Crystal & Symmetry & System & Functional & Remark & Result \\
\hline
α-cristobalite SiO2(101) with 4.9 Si-H per nm² & - & etch step (*O)3SiH + HF(g) + H2O(g) → (*O)3SiF + H2(g) + H2O(g) (HF replacing H, with H2O as the proton's relay), 1.63 nm² cell & HSE06-D3(BJ)//r²SCAN+rVV10 with a CCSD(T) cluster correction & not checked against measurements & co-adsorption energy of both molecules before reaction (negative if bound) -0.67 eV; reaction energy (from the separated reactants to the separated products) -1.44 eV; reaction energy (from the separated reactants to the adsorbed products, before desorption) -1.67 eV; desorption energy of both gaseous products 0.23 eV \\
single Mg adatom on Si(111), with one CH3 on each top Si atom & - & - & transition-state theory on rev-vdW-DF2 & the same calculation in r2SCAN+rVV10 missed its lab check on barriers; the prefactor is assumed, and may be tenfold off; only a scale, as the barrier is under 3 kT & rate per path of hopping in the easiest direction (25 °C) 5.5e+12 s⁻¹; rate per path of hopping in the easiest direction (100 °C) 7.1e+12 s⁻¹; rate per path of hopping in the easiest direction (250 °C) 1e+13 s⁻¹; rate per path of hopping in the easiest direction (400 °C) 1.3e+13 s⁻¹ \\
elementary step SiH₃I* → SiH₂I* + H* at the Si/Ti-terminated (0001) surface of Ti₅Si₃ & - & - & RPBE//rev-vdW-DF2 & not checked against measurements; its magnetic state may differ from rev-vdW-DF2's; the program warned about an electronic state; an adsorbate has partly split & reaction energy (each species adsorbed separately) -1.00 eV \\
Wulff shape of polar orthorhombic (Pca21) Hf0.5Zr0.5O2 & - & polar axis c, bare, built from the faces (001), (010), (011), (100), (101), (110), (111) & r²SCAN+rVV10 & not checked against measurements & area share of the (111) faces 84 %; area share of the (100) faces 7 %; area share of the (010) faces 4 %; area share of the (001) faces 2 %; area share of the (110) faces 0.0 %; area share of the (011) faces 2 % \\
gas-phase silylation SiHCl3 + SiHCl3 → Si2Cl6 + H2 & - & - & ωB97X-D3(BJ) & - & activation entropy at 298 K and 1 bar (from separated reactants, singlet path) -164.2 J/(mol K); zero-point contribution to the activation enthalpy (from separated reactants, singlet path) -5.5 kJ/mol \\
C & #227 & substitutional oxygen dopant, charge +1, 1 unpaired electron, no free-carrier scattering, 1e20 defects/cm³ & r²SCAN + T-matrix and Boltzmann transport & this method missed its lab check on dopants that give free carriers; leaves out scattering by the defect's spin or reorientation & reduction of the lattice thermal conductivity at 300 K 63 %; added thermal resistivity at 300 K 0.74 m K/kW \\
wurtzite AlN with Ca on 16.7% of the cation sites and V on 8.33% of the cation sites & - & stress-free, one quasi-random Al36Ca8V4N48 cell, uniform polarization reversal through the layered hexagonal structure & LDA & not checked against measurements & switching barrier 173.7 meV per formula unit; energy of the reversed state relative to the start, with the dopants left in place 18.5 meV per formula unit; spontaneous polarization (half the charge switched along c) 127.1 μC/cm² \\
H loss from SiHI₂* to give SiI₂* and H* on Si-terminated C49-TiSi₂(021) (a axis shortest, b axis longest) & - & - & r²SCAN+rVV10//rev-vdW-DF2 & not checked against measurements; the surface itself rearranges; an adsorbate has partly split & reaction energy (each species adsorbed separately) -0.17 eV \\
C₅H₁₀NO₄⁺ cation in water & - & singlet, protonated at amine N and carboxyl O ×2; ligand, in any protonation state: L-glutamate & B3LYP-D4/C-PCM with no outer waters & - & highest harmonic wavenumber 3690 cm-1 \\
Ru(10-11) with one top-layer Ru atom replaced by O & - & O relaxes off the site & rev-vdW-DF2 & - & height of O above the clean surface's top atoms 0.81 Å; displacement of O from the lattice site 2.23 Å; distance from O to the nearest Ru 2.01 Å; Bader charge of O -0.85 e; largest displacement of a host atom 0.11 Å \\
gaseous InMe2(StBu) & - & name: (tert-butanethiolato)dimethylindium & PBE0-D3(BJ)//ωB97X-D3(BJ) & not checked against measurements & vertical ionization energy 8.25 eV; adiabatic ionization energy 7.69 eV; adiabatic electron affinity 0.57 eV; anion vertical detachment energy 1.39 eV \\
single Mo adatom on a single pseudomorphic layer of Pd on Cu(100) & - & - & r²SCAN+rVV10 & this method missed its lab check on metal adatoms; probably depends on the cell's size; functionals disagree on its spin; the added element's arrangement is assumed; one such structure, met by chance & adsorption energy from the free atom, once it has entered or rearranged the surface -4.971 eV \\
an isolated pair of neutral Ti and Pb atoms & - & lowest electronic state found, relative to the separate atoms & scalar-relativistic r²SCAN & not checked against measurements; r2SCAN's free Ti atom has a configuration that isn't the lowest in CCSD(T); lacks spin-orbit coupling, which matters here & interaction energy (1 Å apart) 191.0 eV; interaction energy (1.1 Å apart) 127.5 eV; interaction energy (1.2 Å apart) 85.97 eV; interaction energy (1.3 Å apart) 58.11 eV; interaction energy (1.4 Å apart) 39.16 eV; interaction energy (1.5 Å apart) 25.89 eV \\
gaseous Al(GeH3)Cl & - & name: chloro(germyl)aluminium & ωB97M-V//ωB97X-D3(BJ) & not checked against measurements & adiabatic ionization energy 6.69 eV \\
gas-phase reaction Mo(MeCp)(CO)2(NO) + C6H5OH → Mo(OC6H5)(CO)2(NO) + MeCpH & - & second reactant: a molecular model of a phenolic hydroxyl; surface modeled: an oxidised carbon mask, or a resist; MeCpH: 1-methylcyclopentadiene & PBE0-D3(BJ)//ωB97X-D3(BJ) & not checked against measurements; the new group bends back onto the metal, which a surface may not allow & reaction enthalpy at 298 K 138.9 kJ/mol \\
clean Ir(111) vs. amorphous HfO₂ with 6.7 OH/nm² & - & initial uptake of MoO2Cl2 with no inhibitor, precursor at 10 Pa & transition-state theory on rev-vdW-DF2//r²SCAN+rVV10 (no better than guessing on published processes) & this method missed its lab check on sticking probabilities; first steps on ideal surfaces, not a film's selectivity; one patch of a glass that a learned potential made; this approach missed its lab check on selectivity; uptake on Ir(111) may be too high & log10 of the uptake rate on Ir(111) over that on HfO2 (250 °C) -0.1 \\
O-site F dopant in amorphous InGaZnO (In/Ga/Zn = 1/4/1) & - & at an O site originally bonded to Ga at 1.81 Å, Ga at 1.87 Å, Zn at 1.94 Å & HSE06 & a learned potential made the glass; not checked against measurements; one site in one model & reaction energy of filling the O vacancy (negative if favourable) (from ½F2, charge 0 when empty and +1 when filled, Fermi level at the conduction band minimum) -3.79 eV; reaction energy of filling the O vacancy (negative if favourable) (from ½F2, charge +2 when empty and +1 when filled, Fermi level at the conduction band minimum) -4.37 eV \\
amorphous multicomponent oxide with In, Ga and Zn cations in a mole ratio of 2:3:1 & - & O atom (bonded to 1 In, 2 Ga and 1 Zn at 1.85 to 2.29 Å), defect-free, quenched sample 2 & HSE06 on r²SCAN geometries & such values missed their lab check; a learned potential made the glass & quadrupole coupling C_Q of ¹⁷O -2.46 MHz \\
bare W(110) & - & reaction HfCp(OMe)3 → C8H13HfO3* + H* (by C-H scission; HfCp(OMe)3 = (cyclopentadienyl)trimethoxohafnium) at a full inhibitor layer of acetic acid (bound by AcOH → C2H3O2* + ½ H2; 7.4 per nm²), less one molecule per cell,, 1.48 nm² cell, gas at 10 Pa & transition-state theory on rev-vdW-DF2//r²SCAN+rVV10 & not checked against measurements; other bonds change too; with estimated vibrations & log10 of the net rate per site in s⁻¹, ignoring competing reactions (150 °C) -24.1; log10 of the net rate per site in s⁻¹, ignoring competing reactions (250 °C) -20.9; log10 of the net rate per site in s⁻¹, ignoring competing reactions (350 °C) -18.7 \\
gas-phase reaction Al(CH3CH(CH3)O)(CH3)2 + SiH(OSiH3)3 → AlH(CH3CH(CH3)O)(CH3) + Si(CH3)(OSiH3)3 & - & second reactant: a molecular model of a hydride; surface modeled: silica & transition-state theory with Eckart tunneling on r²SCAN-D4//ωB97X-D3(BJ) & not checked against measurements & log10 of the rate constant in cm³ molecule⁻¹ s⁻¹ (100 °C, high-pressure limit) -28.8; log10 of the rate constant in cm³ molecule⁻¹ s⁻¹ (200 °C, high-pressure limit) -26.4; log10 of the rate constant in cm³ molecule⁻¹ s⁻¹ (300 °C, high-pressure limit) -24.8; log10 of the rate constant in cm³ molecule⁻¹ s⁻¹ (400 °C, high-pressure limit) -23.7 \\
amorphous multicomponent oxide with In, Ga and Zn cations in a mole ratio of 3:1:1 & - & Ga atom (bonded to 4 O; 3.22 Å from the defect) at an O vacancy holding one H (charge +1; as H on metal; the missing O was bonded to 2 In and 1 Zn; nearest metals In at 1.9 Å, In at 2.2 Å, Zn at 3.0 Å, Ga at 3.2 Å and In at 3.7 Å) & r²SCAN & such values missed their lab check; a learned potential made the glass; includes a lasting rearrangement of the glass & quadrupole coupling C_Q of ⁷¹Ga -18.4 MHz; field-gradient asymmetry η 0.27 \\
clean TiO₂ anatase (101) & - & ordered monolayer of the alcohol C4H10O (R-OH → RO* + H*, R = butyl, H* on a surface anion), 2.58 molecules per nm², 1 per cell & BEEF-vdW on rev-vdW-DF2 geometries & not checked against measurements; protons moved, so the layer isn't quite the equation's product & reaction energy per molecule (from the uncoated surface and the gas, negative if favourable) -0.95 eV \\
initially bare AlN(10-10) with 2.2 N per nm² removed and 3 F put in place of each & - & reaction N(surface) + 3 HF(g) → 3 F(surface) + NH3(g), 0.93 nm² cell & RPBE//r²SCAN+rVV10 & not checked against measurements & mean reaction energy (from zero up to this coverage) -5.82 eV; mean reaction energy (from 1.1 per nm² up to this coverage) -5.42 eV \\
Si-Si bond cleavage in Si(OH)F₂-SiH₃ (a cluster model of silicon) by F⁻ in aqueous solution & - & 3 further explicit waters, etchant at 1 mol/L, associative path & ωB97M-V/SMD//B3LYP-D4 & this method missed its lab check & Gibbs energy of the reactant complex relative to the separated reactants (25 °C) 13.5 kJ/mol; Gibbs energy of the first intermediate relative to the separated reactants (adduct, 25 °C) -10.5 kJ/mol; Gibbs energy of the second transition state relative to the separated reactants (Si-Si breaks, 25 °C) 61.2 kJ/mol; Gibbs energy of the second intermediate relative to the separated reactants (with the bond broken and a new group on the center, 25 °C) 45.0 kJ/mol; Gibbs energy of the third transition state relative to the separated reactants (2 H transfers, 25 °C) 46.2 kJ/mol; Gibbs energy of the product complex relative to the separated reactants (25 °C) -124.8 kJ/mol \\
SiH₄(a) → SiH₃(a) + H(a) on the Mo(110) surface with a preadsorbed chlorine density of 5.3 atoms/nm² & - & 1.12 nm² cell & RPBE//rev-vdW-DF2 & the layer rearranges into a higher form than its reference, and a lower one may exist; it may split as it lands & activation barrier from the adsorbed reactant 0.04 eV \\
gas-phase cleavage of the parent ion IrO₂I⁺ into the fragment ion IrO₂⁺ and atomic I & - & - & ωB97M-V//ωB97X-D3(BJ) & not checked against measurements; includes a large, rough spin-orbit shift & dissociation energy at 0 K 3.19 eV \\
monolayer h-BN & - & - & HSE06+D3(BJ)//r²SCAN+rVV10 & a thin slab's edges, which may be those of its other face & valence band maximum relative to the vacuum level -6.57 eV; conduction band minimum relative to the vacuum level -0.90 eV \\
H-covered InN(0001) & - & reaction Mg(C5H5)2(g) + H* → MgC5H5* + C5H6(g) (exchange with a surface group; the molecule's C atom bonds to the surface group's H atom, and the rest of the molecule stays on the surface) at a surface In atom, H on three top atoms in four, 1.30 nm² cell & RPBE//r²SCAN+rVV10 & not checked against measurements & activation barrier (from an intermediate) 0.91 eV; transition-state energy (relative to the separated reactants) 1.63 eV; reverse barrier (from an intermediate) 0.09 eV; overall barrier (largest rise from any state to a later one, desorption included) 1.63 eV \\
reaction Al(C2H5)2(MeCp)* → Al(C2H5)(MeCp)* + C2H5* on Al/Sc-terminated Al3Sc(111) & - & - & harmonic transition-state theory on rev-vdW-DF2 & this method missed its lab check on barriers & log10 of the forward rate constant in s⁻¹ (200 °C) 7.0; log10 of the forward rate constant in s⁻¹ (300 °C) 7.9; log10 of the forward rate constant in s⁻¹ (400 °C) 8.6; log10 of the backward rate constant in s⁻¹ (300 °C, per site at unit coverages) 6.9; log10 of the reaction probability per collision from the gas (300 °C) 0.0 \\
aqueous oxidation of the Si-Si bond of SiH3-SiH3 (a cluster model of silicon) by peracetic acid & - & 3 further explicit waters, etchant at 1 mol/L, one-step oxidation & ωB97M-V/C-PCM//B3LYP-D4 & this method missed its lab check & Gibbs energy barrier at 25 °C (largest rise from the reactants or any minimum reached first) 133.7 kJ/mol; log10 of the Eyring rate per bond in s⁻¹ (25 °C, 1 mol/L of etchant) -10.6 \\
atomic H adsorbed on Al/Ir-terminated IrAl(110) precovered with 3.9 Al per nm² & - & 1.02 nm² cell & RPBE//rev-vdW-DF2 & the same calculation in rev-vdW-DF2 missed its lab check on clean surfaces & formation energy (against H2(g)) -0.62 eV; change in adsorption energy from the clean surface (positive if weaker) -0.11 eV \\
As_2O≡Ga• centre near the interface of Al₂O₃ on Ga-terminated GaAs(001) & - & 0.5 Å into the GaAs from interface 2, the lower cation-terminated (001) face of GaAs against Al2O3, total charge 0, reaction: among the atoms of Ga• + HCl, a step that breaks Ga-As, O-Al, O-Al and O-H and forms Ga-H, Al-O and O-Al & HSE06 & one path at one site in one model; an end point may not be fully relaxed; may include a change elsewhere in the stack; not checked against measurements & reaction energy from separated reactants to separated products 0.92 eV \\